DFT results

Zr6RuInSi in P-6 / r2SCAN meta-GGA / transverse speed of sound in a polycrystal 2.638 km/s / elastic Debye temperature 319.1 K
Cs2Ga3 (101) surface in I4/mmm, film thickness 5.8 Å / BEEF-vdW / work function 1.92 eV
CdSnZnO3 in P21/m, Ga_Zn, 1 out of 4 / OFR2 (remark: doubtful: it includes the strain energy of another functional's geometry) / substitution energy -0.45 eV
CoGa2Al6 (110) surface in Immm, film thickness 13.5 Å / DFT (PBEsol) / work function 4.23 eV
Ta4CuTe4Se4 in I-4m2, Va_Te^×, supercell of 26 atoms / HSE06 hybrid DFT (remark: doubtful: the average over energy may be far from the value at the Fermi level itself, and can even change the other way) / density of states within about 0.4 eV of the Fermi level 0.164 states/eV per atom
Y2Co4Si3P in P4mm / HSE06 hybrid DFT / density of states within about 0.4 eV of the Fermi level 0.297 states/eV per atom / spin polarisation near the Fermi level 2.69 % / largest spin moment on one atom 0.904 μB
lithium orthotantalate (010) surface in C2/m, film thickness 6.1 Å / mBEEF / electron affinity 2.40 eV
ZrSnSe4 in C2/m, ultrathin sheet, 2-layer / WC / work function 5.94 eV
Co5Ni2Al7 in P-1, Al_Co^× (site 1 of 3), supercell of 28 atoms / r2SCAN meta-GGA / largest shift of a host atom 0.142 Å
Heusler FeCo2Ge in Fm-3m, Al substituting for Fe, 1 in 8 / r2SCAN meta-GGA / lattice constant a 5.699 Å / mean distance from the doped site to its 8 nearest neighbours 2.486 Å / change in volume per atom -0.201 %
Au6In2Sn (100) surface in C2/m, film thickness 8.7 Å / HISS (remark: doubtful: it includes the strain energy of another functional's geometry) / surface energy 0.78 J/m2
Ta2NbCN2 in P3m1, P_N (next to 6 Ta), 1 out of 8 / optB86b-vdW / density of states within about 0.4 eV of the Fermi level 0.433 states/eV per atom
CaPt4Ge2 (001) surface in P42/mnm, film thickness 9.8 Å / DFT (PBEsol) / surface energy 1.53 J/m2
Zr2AlN (11-20) surface in R-3m, film thickness 4.8 Å / DFT (PBEsol) / density of states within about 0.2 eV of the Fermi level 0.476 states/eV per atom
Ni6Co4CuAl in Imm2 / r2SCAN meta-GGA / net magnetic moment 0.86 μB/atom
MnCoPd3Ni3 in P4mm, Zn substituting for Ni (next to 2 Co, 2 Mn, 6 Ni and 2 Pd), 1 in 12 / r2SCAN+rVV10 (remark: doubtful: the cells may be in different spin or electronic states, so their differences needn't come from the stated change) / substitution energy -0.63 eV
Sc3SiSe in P21/m / HSE06 hybrid DFT / density of states within about 0.2 eV of the Fermi level 0.646 states/eV per atom
V8Sn (101) surface in I4/mmm, film thickness 8.6 Å / r2SCAN meta-GGA / work function 3.65 eV
CdZn2S3 (11-20) surface in R3m, film thickness 3.9 Å / vdW-DF2 / calculated band gap 2.40 eV
Fe2Nb2O7 in C2/m, (010) surface, 8.1 Å film / DFT (PBEsol) / calculated band gap 0.45 eV
PtTeSe4 in C2/m, Sb_Se (2-fold site), 1 out of 24 / r2SCAN+D3(BJ) / density of states within about 0.4 eV of the Fermi level 0.342 states/eV per atom
VNbO4 in I-4m2, P_O (next to 1 Nb and 2 V), 1 out of 20 / r2SCAN meta-GGA / lattice constant c 9.612 Å / mean distance from the doped site to its 3 nearest neighbours 2.218 Å / change in volume per atom 1.157 %
hafnium titanate in Pnc2, Va_O^× (next to 1 Hf and 2 Ti), 24-atom supercell, elemental reference states / DFT (PBEsol) / formation energy 6.04 eV
In3AsS2 in Immm, (001) surface, 11.9 Å film / DFT-LDA / density of states within about 0.2 eV of the Fermi level 0.347 states/eV per atom